Simulation summary

According to r²SCAN, Pr<sub>3</sub>NaGe<sub>4</sub>O<sub>13</sub> (space group P-1, no. 2) has a V<sub>zz</sub> at the Na nucleus of 0.98 ×10²¹ V/m², an asymmetry parameter η of the Na EFG tensor of 0.60, a size of the Na NMR quadrupolar coupling C<sub>Q</sub> of 2.46 MHz and a highest ν<sub>NQR</sub>(Na) of 1.30 MHz.
At the r²SCAN level, Sc2TiCo2 (space group C2/c) shows a V<sub>zz</sub> at the Sc nucleus of 2.56 ×10²¹ V/m², an asymmetry parameter η of the Sc EFG tensor of 0.81, a size of the Sc NMR quadrupolar coupling C<sub>Q</sub> of 13.6 MHz, a highest ν<sub>NQR</sub>(Sc) of 2.71 MHz, a V<sub>zz</sub> at the Ti nucleus of -3.83 ×10²¹ V/m² and an asymmetry parameter η of the Ti EFG tensor of 0.68.
According to r²SCAN, CuNi<sub>4</sub> (space group I4/m, no. 87) has a V<sub>zz</sub> at the Ni nucleus of 1.34 ×10²¹ V/m², an asymmetry parameter η of the Ni EFG tensor of 0.83, a size of the Ni NMR quadrupolar coupling C<sub>Q</sub> of 5.24 MHz, a highest ν<sub>NQR</sub>(Ni) of 2.91 MHz, a V<sub>zz</sub> at the Cu nucleus of -0.28 ×10²¹ V/m² and an asymmetry parameter η of the Cu EFG tensor of 0.00.
According to r2SCAN+U+rVV10, CoK<sub>3</sub>Br<sub>5</sub> (space group I4/mcm, no. 140) has a V<sub>zz</sub> at the Co nucleus of -1.78 ×10²¹ V/m², an asymmetry parameter η of the Co EFG tensor of 0.00, a size of the Co NMR quadrupolar coupling C<sub>Q</sub> of 18.0 MHz and a highest ν<sub>NQR</sub>(Co) of 3.86 MHz.
According to r²SCAN, Co<sub>2</sub>Sc<sub>7</sub>Te<sub>2</sub> (space group Imm2, no. 44) has a V<sub>zz</sub> at the Co nucleus of 6.80 ×10²¹ V/m², an asymmetry parameter η of the Co EFG tensor of 0.41, a size of the Co NMR quadrupolar coupling C<sub>Q</sub> of 69.0 MHz and a highest ν<sub>NQR</sub>(Co) of 14.5 MHz.
At the r²SCAN level, Zr<sub>2</sub>Si<sub>2</sub>SeS (space group P4mm, no. 99) shows a V<sub>zz</sub> at the Si nucleus of -4.90 ×10²¹ V/m², an asymmetry parameter η of the Si EFG tensor of 0.03, a V<sub>zz</sub> at the Se nucleus of -1.04 ×10²¹ V/m², an asymmetry parameter η of the Se EFG tensor of 0.00, a V<sub>zz</sub> at the S nucleus of -2.70 ×10²¹ V/m² and an asymmetry parameter η of the S EFG tensor of 0.00.
At the r²SCAN level, ZnAuCa<sub>2</sub> (space group Amm2, no. 38) shows a V<sub>zz</sub> at the Zn nucleus of 3.91 ×10²¹ V/m², an asymmetry parameter η of the Zn EFG tensor of 0.42, a size of the Zn NMR quadrupolar coupling C<sub>Q</sub> of 11.5 MHz and a highest ν<sub>NQR</sub>(Zn) of 3.35 MHz.
According to r2SCAN+U, PtCuSr<sub>2</sub>O<sub>6</sub> (space group I4/m, no. 87) has a V<sub>zz</sub> at the Sr nucleus of -4.52 ×10²¹ V/m², an asymmetry parameter η of the Sr EFG tensor of 0.00, a size of the Sr NMR quadrupolar coupling C<sub>Q</sub> of 33.3 MHz, a highest ν<sub>NQR</sub>(Sr) of 5.55 MHz, a V<sub>zz</sub> at the Cu nucleus of -15.3 ×10²¹ V/m² and an asymmetry parameter η of the Cu EFG tensor of 0.00.
At the r2SCAN+U+rVV10 level, KPbTiCl6 (space group Cc) shows a V<sub>zz</sub> at the K nucleus of 0.90 ×10²¹ V/m², an asymmetry parameter η of the K EFG tensor of 0.17, a size of the K NMR quadrupolar coupling C<sub>Q</sub> of 1.31 MHz, a highest ν<sub>NQR</sub>(K) of 0.658 MHz, a V<sub>zz</sub> at the Pb nucleus of -5.88 ×10²¹ V/m² and an asymmetry parameter η of the Pb EFG tensor of 0.32.
At the r²SCAN level, AuPd<sub>3</sub>Ba<sub>2</sub>Ge<sub>4</sub> (space group P-4m2, no. 115) shows a V<sub>zz</sub> at the Ba nucleus of 0.80 ×10²¹ V/m², an asymmetry parameter η of the Ba EFG tensor of 0.63, a size of the Ba NMR quadrupolar coupling C<sub>Q</sub> of 4.59 MHz and a highest ν<sub>NQR</sub>(Ba) of 2.44 MHz.
At the r²SCAN level, AlCrPt<sub>2</sub> (space group P4/mmm, no. 123) shows a V<sub>zz</sub> at the Cr nucleus of -3.54 ×10²¹ V/m², an asymmetry parameter η of the Cr EFG tensor of 0.00, a size of the Cr NMR quadrupolar coupling C<sub>Q</sub> of 12.8 MHz, a highest ν<sub>NQR</sub>(Cr) of 6.41 MHz, a V<sub>zz</sub> at the Al nucleus of 0.12 ×10²¹ V/m² and an asymmetry parameter η of the Al EFG tensor of 0.00.
According to r2SCAN+rVV10, Ca7SBr12 (space group R-3) has a V<sub>zz</sub> at the S nucleus of -0.20 ×10²¹ V/m², an asymmetry parameter η of the S EFG tensor of 0.00, a size of the S NMR quadrupolar coupling C<sub>Q</sub> of 0.338 MHz and a highest ν<sub>NQR</sub>(S) of 0.169 MHz.
At the r²SCAN level, SnAlGa<sub>14</sub> (space group P4/mmm, no. 123) shows a V<sub>zz</sub> at the Al nucleus of 0.56 ×10²¹ V/m², an asymmetry parameter η of the Al EFG tensor of 0.00, a size of the Al NMR quadrupolar coupling C<sub>Q</sub> of 1.99 MHz, a highest ν<sub>NQR</sub>(Al) of 0.598 MHz, a V<sub>zz</sub> at the Sn nucleus of 5.86 ×10²¹ V/m² and an asymmetry parameter η of the Sn EFG tensor of 0.00.
At the r2SCAN+rVV10 level, Na<sub>2</sub>HPO<sub>3</sub>·5H<sub>2</sub>O (space group Pmn2<sub>1</sub>, no. 31) shows a V<sub>zz</sub> at the P nucleus of 0.78 ×10²¹ V/m² and an asymmetry parameter η of the P EFG tensor of 0.91.
According to r²SCAN, Ga<sub>4</sub>InCu<sub>3</sub>Sr<sub>2</sub> (space group P-4m2, no. 115) has a V<sub>zz</sub> at the Sr nucleus of 2.65 ×10²¹ V/m², an asymmetry parameter η of the Sr EFG tensor of 0.44, a size of the Sr NMR quadrupolar coupling C<sub>Q</sub> of 19.6 MHz, a highest ν<sub>NQR</sub>(Sr) of 3.21 MHz, a V<sub>zz</sub> at the In nucleus of -5.06 ×10²¹ V/m² and an asymmetry parameter η of the In EFG tensor of 0.00.
According to r2SCAN+U, FeBe<sub>2</sub>Y<sub>2</sub>Si<sub>2</sub>O<sub>10</sub> (space group P2<sub>1</sub>/c, no. 14) has a V<sub>zz</sub> at the Fe nucleus of 9.22 ×10²¹ V/m², an asymmetry parameter η of the Fe EFG tensor of 0.67, a V<sub>zz</sub> at the Si nucleus of -2.00 ×10²¹ V/m² and an asymmetry parameter η of the Si EFG tensor of 0.53.